Computed values

Task: estimate the r²SCAN result for Ba2ZnCdO2S2 (#8) (remark: doubtful: it includes the strain energy of another functional's geometry).
Answer: mixing energy relative to BaCdOS and BaZnOS in the P63mc structure -0.138 meV/atom